Calculated properties

crystal & space group & theory & result \\
\hline
ZnTl$_2$Te$_2$ & Ibam & r2SCAN & ion-clamped dielectric constant 10.69 \\
NaAsS$_2$ & P2$_1$/c & HSE06 with spin-orbit coupling & ΔE$_g$ (smallest vertical gap minus band gap, HSE06 with SOC) 0.16 eV; SOC-induced band gap narrowing (HSE06) 0.00 eV \\